DFT results

We ran r2SCAN+rVV10 on SmTbNBr3 [#12] and found that its electron density of states mass is 1.4 m_e, its effective density of conduction states at 300 K is 4.4e+19 per cm³, its distance to the next conduction band is 1.37 eV, its hole mass is 2.5 m_e, its hole density of states mass is 7.0 m_e and its effective density of valence states at 300 K is 4.7e+20 per cm³.

When Sc2GeAt2 [#166] is calculated with r2SCAN+rVV10, the electron density of states mass is 2.1 m_e, the effective density of conduction states at 300 K is 7.5e+19 per cm³, the distance to the next conduction band is 1.89 eV, the hole mass is 0.49 m_e, the hole density of states mass is 1.1 m_e and the effective density of valence states at 300 K is 2.9e+19 per cm³.